Simulation summary

## gas-phase dissociative electron attachment e⁻ + GeCl(NMe2) → GeCl⁻ + NMe2
ωB97M-V//ωB97X-D3(BJ) results
remark: not checked against measurements
thermochemical onset at 0 K: 2.05 eV

## gas-phase electron-impact dissociative ionization CHFBrI + e⁻ → I⁺ + CHFBr + 2e⁻
r2SCAN-D4//ωB97X-D3(BJ) results
thermochemical onset at 0 K: 12.34 eV

## the gas-phase ion-pair formation e⁻ + W(C2H4)(CO)4 → W(CO)4⁻ + C2H4⁺ + e⁻
B2GP-PLYP-D3(BJ)//ωB97X-D3(BJ) results
remark: not checked against measurements
thermochemical onset at 0 K: 10.09 eV

## reaction GeF₄(g) + e⁻ → GeF₃⁺(g) + F⁻(g) + e⁻
PBE0-D3(BJ)//ωB97X-D3(BJ) results
remark: not checked against measurements
thermochemical onset at 0 K: 12.01 eV

## electron-attachment-induced fragmentation of an isolated (ZnBr₂)2 cluster into ZnBr₂⁻ and ZnBr₂
B2GP-PLYP-D3(BJ)//ωB97X-D3(BJ) results
remark: not checked against measurements
thermochemical onset at 0 K: -0.25 eV

## dissociative ionization of gaseous GeH₂(OH₂) by electron impact to give GeH₂ + H₂O⁺ + 2 e⁻
B2GP-PLYP-D3(BJ)//ωB97X-D3(BJ) results
remark: not checked against measurements
thermochemical onset at 0 K: 12.96 eV

## gas-phase electron-impact dissociative ionization CFI + e⁻ → F⁺ + CI + 2e⁻
r2SCAN-D4//ωB97X-D3(BJ) results
thermochemical onset at 0 K: 22.48 eV

## gas-phase electron-impact dissociative ionization e + NiCl₂(PH₃) → NiCl(PH₃)⁺ + Cl + 2e
B2GP-PLYP-D3(BJ)//ωB97X-D3(BJ) results
remark: not checked against measurements
thermochemical onset at 0 K: 11.12 eV

## gas-phase dissociative electron attachment e⁻ + ZnMe(OPh) → ZnMe⁻ + OPh
PBE0-D3(BJ)//ωB97X-D3(BJ) results
remark: not checked against measurements
thermochemical onset at 0 K: 2.29 eV

## SnOBr + Br⁻ channel of DEA to gaseous SnOBr₂
ωB97M-V//ωB97X-D3(BJ) results
remark: not checked against measurements
thermochemical onset at 0 K: -1.06 eV

## gas-phase electron-impact dissociative ionization e + AsFCl₂ → AsFCl⁺ + Cl + 2e
ωB97M-V//ωB97X-D3(BJ) results
remark: not checked against measurements
thermochemical onset at 0 K: 12.08 eV

## the gas-phase dissociative electron attachment e⁻ + NbOCl3 → NbCl3⁻ + O
ωB97M-V//ωB97X-D3(BJ) results
remark: not checked against measurements; unsure, as CCSD(T) disagrees
thermochemical onset at 0 K: 5.13 eV